Relaxed structures from a DFT study of Si on C's site at the Si core of the basal 30° Shockley partial in SiC (P63mc)

They can include metastable forms and reference structures, such as a clean host or a free molecule. Learned potentials proposed many of the starting structures, and made any amorphous part.

The defect in the dipole's cell (C447Si449, charge +1, net moment 1 μB), relaxed in r2SCAN:
896
Lattice="19.1785 -20.1684 -0.681 18.2296 20.1684 0.7312 0 0 12.3107" pbc="T T T"
C 20.697 -0.313 0.024
Si 11.868 0.265 0.049
Si 17.143 0.312 0.039
Si 20.809 -2.203 0.142
C 15.395 -0.329 0.093
Si 27.349 0.683 0.119
C 17.274 -17.954 0.182
Si 20.839 -17.332 0.189
C 20.889 -15.442 0.244
C 20.893 -5.356 0.246
Si 19.101 -4.729 0.233
C 19.047 -2.834 0.165
C 24.416 -2.81 0.198
Si 15.489 -2.218 0.197
Si 26.191 -2.151 0.206
C 15.556 -15.427 0.281
Si 19.118 -14.806 0.254
C 19.142 -12.911 0.288
C 24.502 -12.93 0.311
Si 15.589 -12.278 0.324
Si 20.927 -12.29 0.289
C 15.594 -10.397 0.325
C 20.932 -10.399 0.301
Si 17.371 -9.767 0.302
Si 22.713 -9.768 0.322
C 17.362 -7.876 0.285
C 22.704 -7.866 0.317
Si 15.582 -7.256 0.3
Si 20.916 -7.247 0.284
C 15.561 -5.372 0.274
Si 13.781 -4.752 0.314
Si 24.461 -4.709 0.283
C 13.741 -2.86 0.279
Si 10.249 -2.316 0.338
C 13.809 -12.89 0.366
C 10.258 -10.382 0.432
C 26.287 -10.411 0.381
Si 12.038 -9.765 0.378
Si 28.07 -9.781 0.446
C 12.033 -7.886 0.358
Si 10.252 -7.279 0.42
Si 26.278 -7.235 0.393
C 10.248 -5.41 0.423
C 26.266 -5.328 0.366
C 28.064 -7.869 0.47
Si 8.478 -4.782 0.497
Si 29.904 -4.744 0.547
C 8.486 -2.905 0.535
C 31.68 -5.37 0.585
C 29.945 -2.859 0.599
Si 4.998 -2.221 0.647
Si 8.667 0.247 0.591
C 3.219 -2.844 0.661
Si 31.747 -2.194 0.674
C 5.075 -0.327 0.745
C 31.911 -0.29 0.845
Si 3.328 0.312 0.772
Si 35.428 0.324 0.825
C 3.427 2.202 0.868
Si 7.051 2.785 0.935
Si 30.214 0.439 1.015
C 8.848 2.113 0.989
C 30.221 2.315 1.047
Si 33.749 2.854 0.954
C 7.091 4.682 0.993
Si 5.305 5.335 0.961
Si 7.112 7.853 1.037
Si 10.699 5.292 1.121
Si 32.026 5.393 1.069
C 10.691 7.206 1.121
Si 28.484 3.013 1.179
C 28.493 4.857 1.182
C 26.708 7.313 1.242
Si 12.473 7.847 1.204
Si 28.489 7.918 1.18
C 12.466 9.747 1.212
Si 24.925 10.406 1.233
C 24.928 12.285 1.226
Si 12.477 12.906 1.24
C 24.99 2.261 1.346
C 12.498 4.681 1.259
C 23.178 4.76 1.336
Si 16.077 5.349 1.331
Si 26.707 5.443 1.256
C 16.053 7.244 1.285
C 21.382 7.268 1.316
Si 17.827 7.876 1.307
Si 23.149 7.907 1.293
C 17.818 9.765 1.293
C 23.148 9.783 1.271
Si 14.251 10.382 1.259
Si 19.596 10.401 1.294
C 14.256 12.283 1.276
C 19.603 12.294 1.299
Si 17.828 12.915 1.305
Si 23.157 12.912 1.271
C 17.852 14.805 1.333
C 23.173 14.794 1.3
Si 16.081 15.437 1.329
Si 21.41 15.432 1.334
C 14.341 2.189 1.427
C 19.706 2.216 1.442
Si 12.524 2.784 1.356
Si 17.915 2.838 1.436
Si 23.212 2.873 1.393
C 17.866 4.726 1.365
Si 21.398 5.378 1.353
C 16.13 17.335 1.386
Si 17.923 17.964 1.407
Si 25.017 0.354 1.495
C 18.006 19.86 1.485
C 18.057 -0.321 1.585
C 23.305 -0.301 1.566
Si 14.451 0.299 1.605
Si 19.801 0.321 1.551
C 19.935 -17.958 1.712
Si 18.175 -17.325 1.73
C 16.391 -2.845 1.737
C 21.719 -2.827 1.705
Si 18.146 -2.21 1.693
Si 23.485 -2.188 1.703
C 12.663 -0.351 1.697
C 18.219 -15.436 1.787
Si 16.454 -14.797 1.819
Si 21.795 -14.816 1.792
C 21.819 -12.917 1.825
Si 18.255 -12.286 1.832
Si 23.607 -12.298 1.847
C 18.261 -10.398 1.839
Si 20.039 -9.768 1.837
C 14.695 -7.875 1.848
C 20.03 -7.872 1.825
Si 18.247 -7.251 1.818
C 18.224 -5.363 1.784
C 23.574 -5.341 1.824
Si 16.439 -4.737 1.796
Si 21.774 -4.723 1.78
C 27.198 -2.719 1.816
Si 12.827 -2.232 1.81
C 16.474 -12.906 1.853
Si 12.929 -12.26 1.917
C 12.929 -10.387 1.908
C 23.608 -10.401 1.867
Si 14.705 -9.763 1.867
Si 25.392 -9.771 1.912
C 25.383 -7.861 1.92
Si 12.913 -7.26 1.885
Si 23.593 -7.239 1.861
C 12.894 -5.375 1.869
Si 11.113 -4.754 1.946
Si 27.186 -4.668 1.899
Si 9.364 -9.766 1.98
C 9.362 -7.893 1.965
Si 7.588 -7.271 2.025
Si 28.961 -7.243 2.028
C 7.597 -5.398 2.046
C 28.967 -5.339 2.044
C 11.066 -2.829 1.952
Si 5.838 -4.748 2.104
Si 32.584 -4.729 2.147
Si 7.665 -2.258 2.116
Si 29.046 -2.157 2.113
C 5.876 -2.855 2.161
C 32.633 -2.828 2.209
Si 2.349 -2.208 2.21
C 7.827 -0.367 2.194
Si 34.436 -2.201 2.253
C 2.422 -0.313 2.287
Si 0.673 0.32 2.307
Si 6.027 0.287 2.274
C 34.542 -0.305 2.359
Si 32.796 0.335 2.396
Si 27.606 0.57 2.417
C 6.127 2.174 2.442
Si 4.347 2.819 2.425
C 29.254 -0.271 2.464
C 32.857 2.229 2.491
C 4.396 4.711 2.483
Si 9.781 2.725 2.619
Si 31.118 2.906 2.576
C 9.792 4.642 2.624
C 31.137 4.781 2.624
Si 8.002 5.305 2.557
C 8.008 7.216 2.582
Si 9.793 7.842 2.65
C 27.619 2.391 2.744
Si 29.379 5.443 2.709
C 29.38 7.312 2.714
C 9.787 9.747 2.675
Si 11.57 10.383 2.741
C 25.826 4.803 2.814
Si 13.396 5.326 2.8
C 13.376 7.227 2.759
C 24.042 7.289 2.829
Si 15.155 7.863 2.811
Si 25.816 7.914 2.787
C 15.145 9.756 2.805
C 20.486 9.772 2.833
C 25.815 9.784 2.765
Si 16.926 10.393 2.828
Si 22.261 10.407 2.814
C 11.568 12.292 2.765
C 16.932 12.29 2.839
C 22.267 12.294 2.813
Si 15.154 12.911 2.825
Si 20.495 12.917 2.839
C 11.607 2.135 2.898
Si 25.846 2.935 2.851
C 15.192 4.712 2.871
C 20.526 4.738 2.904
Si 18.743 5.362 2.897
Si 24.05 5.407 2.858
C 18.721 7.256 2.854
Si 20.492 7.888 2.852
C 15.179 14.805 2.853
C 20.516 14.803 2.867
Si 18.749 15.436 2.882
C 18.795 17.33 2.936
C 26.035 -0.248 3.044
C 17.038 2.206 2.984
C 22.354 2.232 2.953
Si 15.238 2.823 2.955
Si 20.571 2.851 2.968
C 15.403 -0.333 3.137
C 20.691 -0.312 3.117
Si 17.147 0.311 3.098
Si 22.43 0.337 3.079
C 19.046 -2.834 3.247
Si 20.807 -2.201 3.224
C 17.28 -17.953 3.261
Si 20.842 -17.332 3.264
C 20.891 -15.442 3.321
Si 19.12 -14.805 3.331
C 15.562 -5.372 3.349
C 20.892 -5.355 3.326
Si 19.1 -4.729 3.312
C 13.742 -2.865 3.336
C 24.441 -2.792 3.27
Si 15.489 -2.221 3.263
Si 26.226 -2.127 3.29
Si 11.791 0.255 3.298
C 15.561 -15.424 3.359
C 13.812 -12.886 3.445
C 19.143 -12.911 3.365
C 24.5 -12.927 3.388
Si 15.592 -12.276 3.4
Si 20.928 -12.29 3.366
C 15.595 -10.395 3.4
C 20.932 -10.399 3.379
Si 17.371 -9.767 3.379
Si 22.713 -9.768 3.4
C 12.033 -7.885 3.435
C 17.362 -7.875 3.362
C 22.703 -7.866 3.395
Si 15.583 -7.256 3.377
Si 20.915 -7.246 3.363
C 26.278 -5.305 3.431
Si 13.782 -4.754 3.387
Si 24.473 -4.697 3.357
C 10.257 -10.381 3.511
C 26.287 -10.412 3.459
Si 12.037 -9.764 3.454
Si 28.069 -9.78 3.524
C 28.063 -7.867 3.548
Si 10.252 -7.281 3.488
Si 26.282 -7.223 3.464
C 10.247 -5.412 3.494
Si 8.475 -4.787 3.585
Si 29.892 -4.709 3.608
C 8.473 -2.915 3.646
Si 10.228 -2.315 3.599
C 31.67 -5.354 3.662
C 3.22 -2.844 3.732
C 29.933 -2.804 3.663
Si 5 -2.221 3.716
Si 31.751 -2.19 3.752
C 5.085 -0.327 3.788
Si 3.333 0.312 3.828
Si 8.594 0.262 3.84
C 31.869 -0.29 3.912
Si 35.441 0.324 3.905
C 3.431 2.201 3.942
Si 30.123 0.369 3.979
Si 7.037 2.8 4.02
Si 33.757 2.857 4.031
Si 5.301 5.34 4.039
C 8.813 2.137 4.085
C 30.219 2.257 4.108
C 7.083 4.692 4.072
Si 32.032 5.399 4.149
Si 7.112 7.852 4.115
C 10.218 -0.506 4.161
Si 28.495 2.952 4.246
Si 10.701 5.292 4.195
C 10.692 7.206 4.197
C 12.504 4.686 4.33
C 28.491 4.817 4.262
Si 26.713 5.426 4.333
C 26.711 7.302 4.319
Si 12.474 7.847 4.281
Si 28.488 7.919 4.26
C 12.465 9.748 4.29
C 23.149 9.78 4.348
Si 14.249 10.386 4.336
Si 24.925 10.406 4.31
C 24.929 12.286 4.303
Si 12.471 12.915 4.317
Si 23.158 12.912 4.347
C 24.999 2.267 4.419
Si 12.537 2.794 4.428
C 17.864 4.725 4.443
C 23.183 4.757 4.413
Si 16.075 5.347 4.409
Si 21.402 5.377 4.43
C 16.053 7.244 4.363
C 21.384 7.267 4.393
Si 17.827 7.876 4.385
Si 23.153 7.902 4.369
C 17.818 9.765 4.37
Si 19.596 10.4 4.372
C 14.252 12.288 4.354
C 19.603 12.293 4.377
Si 17.828 12.914 4.383
C 17.853 14.804 4.411
C 23.174 14.794 4.373
Si 16.083 15.436 4.407
Si 21.41 15.433 4.409
Si 25.106 0.38 4.54
C 14.357 2.191 4.499
C 19.702 2.216 4.521
Si 17.912 2.836 4.515
Si 23.218 2.872 4.468
C 16.135 17.332 4.464
Si 17.927 17.964 4.486
C 23.369 -0.29 4.625
Si 19.79 0.321 4.632
C 18.014 19.859 4.567
C 18.038 -0.319 4.667
Si 14.535 0.298 4.668
C 19.941 -17.959 4.79
Si 18.18 -17.324 4.807
C 16.381 -2.841 4.816
C 21.733 -2.82 4.779
Si 18.139 -2.208 4.771
Si 23.503 -2.181 4.774
C 12.847 -0.366 4.754
C 18.223 -15.435 4.865
Si 16.458 -14.794 4.896
Si 21.792 -14.812 4.871
C 16.476 -12.903 4.93
C 21.818 -12.915 4.903
Si 18.257 -12.285 4.91
Si 23.607 -12.298 4.926
C 18.261 -10.398 4.917
C 23.609 -10.4 4.945
Si 14.709 -9.768 4.945
Si 20.039 -9.767 4.915
C 14.705 -7.887 4.926
C 20.028 -7.871 4.903
Si 18.245 -7.25 4.896
Si 23.595 -7.236 4.936
C 12.927 -5.414 4.947
C 18.22 -5.362 4.862
C 23.58 -5.338 4.896
Si 16.434 -4.735 4.874
Si 21.78 -4.719 4.856
C 27.194 -2.734 4.9
Si 12.872 -2.259 4.884
Si 12.929 -12.258 4.993
C 12.928 -10.385 4.986
Si 25.393 -9.769 4.987
C 9.364 -7.885 5.043
C 25.385 -7.854 4.992
Si 12.93 -7.28 4.963
Si 11.153 -4.834 5.02
Si 27.185 -4.67 4.977
C 11.167 -3.006 5.022
Si 9.365 -9.763 5.058
Si 7.587 -7.273 5.104
Si 28.963 -7.238 5.101
C 7.589 -5.402 5.126
C 28.97 -5.329 5.113
Si 5.828 -4.754 5.183
Si 32.584 -4.729 5.222
C 5.843 -2.868 5.241
Si 7.602 -2.25 5.198
Si 29.024 -2.164 5.188
C 32.638 -2.83 5.282
Si 2.358 -2.208 5.288
Si 34.439 -2.203 5.327
C 7.615 -0.358 5.295
C 2.445 -0.313 5.364
C 34.537 -0.305 5.424
Si 0.687 0.319 5.384
Si 5.93 0.303 5.366
Si 32.792 0.337 5.445
C 29.168 -0.262 5.46
C 6.102 2.187 5.522
Si 4.336 2.83 5.505
C 32.861 2.228 5.562
Si 31.119 2.887 5.63
C 4.389 4.719 5.561
Si 8.004 5.305 5.633
Si 9.8 2.738 5.686
C 9.798 4.649 5.701
C 31.137 4.769 5.691
C 8.009 7.216 5.659
Si 9.794 7.841 5.727
C 27.599 2.363 5.806
Si 29.38 5.433 5.777
C 13.375 7.225 5.837
C 29.381 7.305 5.788
C 9.788 9.746 5.752
C 25.816 9.784 5.842
Si 11.569 10.384 5.818
C 11.568 12.294 5.841
C 10.244 -0.515 5.9
Si 25.833 2.935 5.928
C 25.827 4.798 5.894
Si 13.393 5.323 5.881
Si 24.051 5.405 5.935
C 18.722 7.255 5.931
C 24.044 7.287 5.907
Si 15.154 7.863 5.888
Si 20.493 7.887 5.929
Si 25.818 7.911 5.863
C 15.144 9.756 5.882
C 20.486 9.772 5.91
Si 16.925 10.393 5.906
Si 22.262 10.406 5.891
C 16.932 12.29 5.917
C 22.268 12.294 5.89
Si 15.153 12.911 5.902
Si 20.496 12.917 5.916
C 15.179 14.805 5.93
C 20.519 14.803 5.944
Si 27.62 0.551 6.014
C 11.638 2.153 5.958
C 22.36 2.231 6.027
Si 15.234 2.823 6.036
Si 20.574 2.849 6.044
C 15.19 4.712 5.951
C 20.529 4.737 5.98
Si 18.745 5.362 5.974
Si 18.752 15.436 5.959
C 18.8 17.331 6.014
C 25.996 -0.278 6.119
Si 22.455 0.338 6.141
C 17.034 2.207 6.066
C 15.392 -0.329 6.248
C 20.708 -0.311 6.183
Si 11.868 0.265 6.205
Si 17.14 0.312 6.195
C 17.281 -17.953 6.335
Si 20.841 -17.332 6.345
C 19.05 -2.833 6.32
C 24.437 -2.8 6.35
Si 20.813 -2.2 6.297
C 15.562 -15.423 6.433
C 20.89 -15.442 6.4
Si 19.119 -14.805 6.41
C 19.143 -12.911 6.443
Si 20.928 -12.29 6.444
C 17.362 -7.875 6.441
Si 20.916 -7.246 6.439
C 15.561 -5.372 6.43
C 20.894 -5.354 6.4
Si 19.102 -4.728 6.388
Si 24.47 -4.704 6.434
C 13.74 -2.86 6.434
Si 15.488 -2.217 6.353
Si 26.218 -2.159 6.372
C 13.813 -12.884 6.517
C 24.502 -12.931 6.466
Si 15.592 -12.275 6.478
C 15.595 -10.395 6.48
C 20.932 -10.399 6.456
C 26.287 -10.413 6.534
Si 12.037 -9.765 6.533
Si 17.372 -9.766 6.457
Si 22.713 -9.767 6.476
C 12.032 -7.886 6.514
C 22.703 -7.865 6.47
Si 15.582 -7.256 6.456
Si 26.281 -7.227 6.54
C 26.277 -5.31 6.508
Si 13.78 -4.752 6.47
Si 10.249 -2.316 6.494
C 10.257 -10.384 6.587
Si 28.069 -9.782 6.599
C 28.063 -7.87 6.62
Si 10.252 -7.279 6.575
C 10.248 -5.409 6.579
C 31.672 -5.356 6.737
Si 8.478 -4.782 6.652
Si 29.894 -4.716 6.676
C 8.486 -2.904 6.691
C 29.938 -2.811 6.721
Si 8.667 0.247 6.746
C 3.22 -2.844 6.817
Si 4.999 -2.221 6.803
Si 31.758 -2.199 6.82
C 5.076 -0.328 6.901
Si 3.329 0.312 6.928
C 31.887 -0.296 6.958
Si 35.442 0.325 6.972
Si 30.163 0.366 6.981
C 3.428 2.202 7.024
C 8.848 2.113 7.144
Si 7.051 2.785 7.091
Si 33.759 2.859 7.101
C 7.091 4.682 7.148
Si 5.305 5.335 7.116
C 30.221 2.258 7.167
Si 32.034 5.403 7.216
Si 7.112 7.852 7.192
Si 28.5 2.968 7.318
C 28.492 4.82 7.333
Si 10.699 5.292 7.276
C 10.691 7.206 7.276
Si 28.489 7.916 7.335
C 12.498 4.681 7.414
Si 26.711 5.426 7.411
C 16.053 7.244 7.439
C 26.711 7.3 7.397
Si 12.473 7.847 7.359
Si 23.153 7.901 7.447
C 12.465 9.748 7.366
C 17.818 9.765 7.447
C 23.149 9.779 7.425
Si 14.249 10.385 7.414
Si 19.596 10.4 7.449
Si 24.925 10.405 7.387
C 14.253 12.287 7.431
C 24.928 12.284 7.381
Si 12.472 12.914 7.394
Si 23.158 12.912 7.426
C 24.999 2.256 7.499
Si 12.524 2.784 7.512
Si 23.216 2.87 7.547
C 17.865 4.726 7.52
C 23.184 4.755 7.491
Si 16.076 5.349 7.486
Si 21.402 5.376 7.508
C 21.385 7.266 7.471
Si 17.827 7.876 7.462
C 19.603 12.293 7.454
Si 17.828 12.914 7.46
C 17.853 14.804 7.488
C 23.173 14.793 7.455
Si 16.083 15.435 7.483
Si 21.41 15.432 7.489
C 16.135 17.332 7.54
Si 25.081 0.365 7.638
C 14.34 2.189 7.583
C 19.704 2.216 7.595
Si 17.914 2.838 7.591
Si 17.927 17.964 7.562
C 18.015 19.859 7.638
C 18.055 -0.321 7.738
C 23.356 -0.298 7.707
Si 19.799 0.321 7.702
Si 18.146 -2.209 7.847
Si 14.45 0.299 7.761
C 19.935 -17.958 7.869
Si 18.175 -17.325 7.886
C 18.22 -15.436 7.943
Si 21.795 -14.816 7.948
C 18.224 -5.363 7.938
Si 21.777 -4.721 7.933
C 16.392 -2.845 7.891
C 21.728 -2.823 7.857
Si 23.497 -2.188 7.855
C 12.662 -0.351 7.853
Si 16.455 -14.796 7.974
C 16.474 -12.906 8.008
C 21.819 -12.918 7.981
Si 18.256 -12.285 7.988
Si 23.607 -12.299 8.003
C 18.261 -10.398 7.994
C 23.608 -10.402 8.021
Si 14.704 -9.764 8.023
Si 20.04 -9.768 7.992
C 14.694 -7.875 8.004
C 20.03 -7.872 7.98
Si 12.913 -7.26 8.041
Si 18.247 -7.251 7.973
Si 23.594 -7.24 8.013
C 12.893 -5.375 8.025
C 23.577 -5.341 7.972
Si 16.439 -4.737 7.951
C 27.201 -2.741 7.978
Si 12.827 -2.232 7.965
Si 12.928 -12.263 8.07
C 12.928 -10.389 8.063
Si 9.364 -9.767 8.134
Si 25.391 -9.773 8.063
C 9.361 -7.893 8.12
C 25.383 -7.864 8.066
Si 11.113 -4.754 8.101
Si 27.186 -4.685 8.054
C 11.066 -2.829 8.108
Si 7.588 -7.271 8.18
Si 28.962 -7.25 8.173
C 7.597 -5.398 8.201
C 28.969 -5.348 8.179
Si 5.838 -4.748 8.26
Si 32.584 -4.732 8.299
C 5.876 -2.855 8.317
Si 7.665 -2.258 8.272
Si 29.047 -2.191 8.252
C 7.827 -0.367 8.35
C 32.634 -2.83 8.359
Si 2.349 -2.208 8.366
Si 34.438 -2.203 8.404
C 2.423 -0.313 8.443
Si 6.027 0.287 8.43
C 29.256 -0.291 8.456
C 34.546 -0.305 8.493
Si 0.673 0.32 8.463
Si 32.807 0.338 8.509
C 6.127 2.173 8.597
C 32.861 2.232 8.631
Si 4.347 2.818 8.581
C 4.396 4.711 8.639
Si 27.64 0.533 8.732
Si 31.128 2.92 8.69
Si 8.002 5.304 8.712
C 8.008 7.216 8.736
Si 9.781 2.725 8.774
C 9.792 4.642 8.779
C 31.141 4.79 8.754
Si 9.793 7.841 8.804
C 9.787 9.746 8.829
C 27.617 2.352 8.882
Si 29.377 5.433 8.857
C 13.376 7.227 8.914
C 29.378 7.305 8.864
Si 25.817 7.912 8.94
C 25.815 9.782 8.918
Si 11.57 10.381 8.895
C 11.57 12.289 8.918
Si 25.839 2.926 9.009
C 15.192 4.712 9.026
C 25.83 4.793 8.971
Si 13.396 5.326 8.955
Si 24.051 5.403 9.014
C 18.721 7.256 9.008
C 24.044 7.285 8.985
Si 15.155 7.863 8.965
Si 20.492 7.887 9.006
C 15.145 9.755 8.959
C 20.485 9.772 8.987
Si 16.926 10.393 8.983
Si 22.261 10.407 8.967
C 16.933 12.29 8.994
C 22.267 12.293 8.967
Si 15.154 12.91 8.98
Si 20.495 12.916 8.994
C 15.18 14.805 9.007
C 20.516 14.803 9.022
Si 18.749 15.436 9.037
C 11.607 2.135 9.054
C 17.037 2.206 9.139
C 22.353 2.231 9.103
Si 15.238 2.823 9.11
Si 20.571 2.85 9.12
C 20.526 4.737 9.058
Si 18.743 5.362 9.051
C 18.795 17.33 9.093
C 26.052 -0.269 9.207
Si 22.433 0.335 9.217
C 15.402 -0.333 9.292
C 20.692 -0.312 9.257
Si 17.146 0.311 9.251
C 17.275 -17.954 9.415
Si 20.841 -17.332 9.42
C 19.047 -2.834 9.4
C 24.436 -2.8 9.424
Si 15.489 -2.221 9.418
Si 20.808 -2.201 9.376
C 15.557 -15.426 9.512
C 20.89 -15.442 9.477
Si 19.118 -14.806 9.488
C 19.142 -12.912 9.521
C 24.499 -12.928 9.544
Si 20.927 -12.29 9.521
C 20.932 -10.399 9.534
Si 17.371 -9.767 9.534
C 17.362 -7.876 9.517
C 22.704 -7.867 9.549
Si 15.583 -7.257 9.533
Si 20.916 -7.247 9.517
C 15.562 -5.373 9.504
C 20.893 -5.355 9.479
Si 13.782 -4.754 9.542
Si 19.101 -4.729 9.467
Si 24.469 -4.709 9.51
C 13.741 -2.865 9.491
Si 26.221 -2.166 9.452
Si 11.791 0.255 9.453
C 13.81 -12.889 9.598
Si 15.59 -12.278 9.555
C 15.594 -10.396 9.555
C 26.287 -10.412 9.613
Si 12.037 -9.765 9.609
Si 22.713 -9.769 9.554
C 12.033 -7.886 9.591
Si 10.252 -7.281 9.643
Si 26.278 -7.241 9.613
C 10.247 -5.412 9.649
C 26.269 -5.337 9.574
C 10.257 -10.381 9.665
Si 28.07 -9.783 9.678
C 28.065 -7.871 9.699
Si 8.475 -4.787 9.741
Si 29.9 -4.759 9.737
C 31.68 -5.372 9.815
C 8.474 -2.915 9.801
C 29.943 -2.876 9.771
Si 10.228 -2.315 9.754
C 3.22 -2.844 9.888
Si 5 -2.221 9.872
Si 31.746 -2.2 9.899
C 5.084 -0.327 9.944
Si 30.234 0.464 9.915
C 31.912 -0.294 10.02
Si 3.332 0.312 9.985
Si 8.594 0.262 9.996
Si 35.431 0.324 10.057
C 3.43 2.201 10.099
C 8.813 2.137 10.24
C 30.238 2.32 10.217
Si 7.037 2.8 10.176
Si 33.751 2.855 10.183
C 7.083 4.692 10.228
Si 5.301 5.34 10.194
C 10.218 -0.506 10.317
Si 32.029 5.395 10.299
Si 7.111 7.852 10.27
Si 28.482 2.946 10.41
C 28.486 4.814 10.41
Si 10.7 5.292 10.35
C 10.691 7.206 10.352
Si 12.474 7.846 10.436
Si 28.488 7.919 10.412
C 12.466 9.747 10.445
C 12.504 4.686 10.486
Si 26.71 5.432 10.489
C 16.053 7.243 10.517
C 21.382 7.268 10.547
C 26.71 7.305 10.473
Si 17.827 7.876 10.54
Si 23.15 7.906 10.523
C 17.818 9.765 10.525
C 23.148 9.782 10.501
Si 14.251 10.382 10.492
Si 19.596 10.4 10.527
Si 24.925 10.407 10.464
C 14.257 12.282 10.509
C 19.603 12.293 10.532
C 24.928 12.286 10.457
Si 12.478 12.904 10.473
Si 17.828 12.915 10.538
Si 23.158 12.912 10.502
C 23.173 14.794 10.528
C 24.99 2.268 10.573
Si 12.537 2.794 10.583
Si 23.211 2.873 10.621
C 17.864 4.725 10.598
C 23.178 4.759 10.568
Si 16.075 5.347 10.564
Si 21.399 5.378 10.584
C 17.852 14.805 10.567
Si 16.081 15.437 10.562
Si 21.41 15.433 10.565
C 16.131 17.334 10.619
Si 17.924 17.964 10.641
Si 25.064 0.372 10.698
C 14.358 2.191 10.655
C 19.702 2.216 10.675
Si 17.912 2.836 10.669
C 18.006 19.86 10.721
C 18.038 -0.32 10.818
C 23.334 -0.295 10.755
Si 14.536 0.298 10.823
Si 19.79 0.32 10.781
C 19.937 -17.959 10.946
C 21.725 -2.825 10.933
Si 18.139 -2.209 10.925
Si 23.492 -2.184 10.928
C 12.847 -0.366 10.909
Si 18.174 -17.326 10.964
C 18.219 -15.437 11.021
Si 21.792 -14.812 11.027
C 18.22 -5.363 11.016
Si 16.434 -4.735 11.029
Si 21.777 -4.722 11.011
C 16.381 -2.841 10.97
Si 12.873 -2.259 11.039
Si 16.452 -14.798 11.053
C 16.473 -12.906 11.086
C 21.818 -12.915 11.059
Si 12.927 -12.261 11.148
Si 18.255 -12.286 11.065
Si 23.606 -12.299 11.081
C 12.929 -10.387 11.141
C 18.26 -10.399 11.072
C 23.608 -10.402 11.1
Si 14.709 -9.769 11.1
Si 20.039 -9.768 11.07
Si 25.392 -9.772 11.144
C 14.706 -7.888 11.081
C 20.029 -7.872 11.058
C 25.385 -7.861 11.149
Si 12.93 -7.28 11.118
Si 18.245 -7.251 11.051
Si 23.595 -7.241 11.091
C 12.927 -5.415 11.102
C 23.577 -5.343 11.051
Si 27.148 -4.727 11.132
C 27.131 -2.829 11.05
Si 9.365 -9.762 11.212
C 9.364 -7.885 11.198
Si 11.153 -4.834 11.175
C 11.167 -3.006 11.177
Si 7.587 -7.273 11.259
Si 28.963 -7.247 11.257
C 7.589 -5.402 11.281
C 28.968 -5.338 11.267
Si 5.828 -4.754 11.338
Si 28.984 -2.439 11.307
Si 32.58 -4.732 11.378
C 5.843 -2.868 11.396
C 32.627 -2.825 11.438
Si 2.356 -2.208 11.443
Si 7.602 -2.25 11.354
C 7.615 -0.358 11.45
Si 34.432 -2.2 11.483
C 2.44 -0.313 11.519
Si 0.68 0.319 11.54
Si 5.93 0.303 11.521
Si 29.055 -0.279 11.555
C 34.526 -0.303 11.58
Si 32.776 0.338 11.611
C 6.102 2.187 11.677
C 32.852 2.227 11.717
Si 4.336 2.831 11.661
C 4.389 4.719 11.717
Si 9.8 2.738 11.842
Si 31.113 2.892 11.788
C 31.133 4.773 11.844
Si 8.004 5.305 11.789
C 8.008 7.216 11.815
C 9.798 4.649 11.856
Si 29.376 5.438 11.929
C 29.379 7.309 11.939
Si 9.794 7.84 11.883
C 9.787 9.746 11.908
C 27.561 2.455 11.98
C 25.805 4.834 12.049
Si 13.393 5.323 12.037
C 13.375 7.225 11.993
Si 15.154 7.861 12.044
Si 25.814 7.916 12.018
C 15.145 9.754 12.037
C 25.815 9.787 11.996
Si 11.57 10.381 11.974
Si 22.261 10.408 12.046
C 11.57 12.288 11.997
C 22.268 12.295 12.045
C 10.244 -0.515 12.055
C 11.638 2.153 12.113
Si 25.806 2.981 12.082
C 15.19 4.712 12.107
C 20.527 4.738 12.136
Si 18.743 5.362 12.129
Si 24.036 5.422 12.091
C 18.721 7.256 12.086
C 24.036 7.299 12.062
Si 20.492 7.888 12.084
C 20.486 9.773 12.065
Si 16.926 10.392 12.061
C 16.932 12.29 12.072
Si 15.154 12.91 12.058
Si 20.495 12.917 12.071
C 15.177 14.806 12.085
C 20.517 14.804 12.1
Si 18.75 15.437 12.115
C 17.035 2.206 12.221
C 22.356 2.231 12.182
Si 15.235 2.822 12.191
Si 20.573 2.849 12.199
C 18.798 17.332 12.17
C 25.827 -0.293 12.26
Si 22.44 0.334 12.292
